Simulation summary

When Ta8AlGaGe2 (P422) (+1.2% biaxial strain in the (001) plane) is calculated with r2SCAN meta-GGA, the perpendicular strain ε⊥ along the (001) normal is -0.827 %.
We ran r2SCAN meta-GGA on MgZrN2 (I41/amd, No. 141) (-2% (001) biaxial strain) and found that its perpendicular strain ε⊥ along the (001) normal is 1.997 %.
When PbSiGe6 (I-4) (+2% biaxial strain in the (001) plane) is calculated with r2SCAN meta-GGA, the perpendicular strain ε⊥ along the (001) normal is -1.535 %.
We ran HSE06 hybrid DFT on ZnIn2Se4 (P-42m) (+1% biaxial strain in the (001) plane) and found that its perpendicular strain ε⊥ along the (001) normal is -1.120 %.
We ran r2SCAN meta-GGA on Ca4La4IrRu (I4/mmm, No. 139) (+1% (001) biaxial strain) and found that its perpendicular strain ε⊥ along the (001) normal is -0.774 %.
When BeO (P42/mnm) (-1.2% biaxial strain in the (001) plane) is calculated with r2SCAN meta-GGA, the perpendicular strain ε⊥ along the (001) normal is 0.594 %.
We ran r2SCAN meta-GGA on LaCoP (I41md) (+1.6% biaxial strain in the (001) plane) and found that its perpendicular strain ε⊥ along the (001) normal is -1.479 %.
When magnesium boron nitride (P4/mmm, No. 123) (-2% (001) biaxial strain) is calculated with r2SCAN meta-GGA, the perpendicular strain ε⊥ along the (001) normal is 0.754 %.